1. CuAu-I Al₀.₅Ga₀.₅As, +1% uniaxial strain parallel to [100]: PET-OMAD-S+D3(BJ) (machine-learned potential) E_strain 0.685 meV per atom, stress along the uniaxial loading direction (positive for tension) 0.981 GPa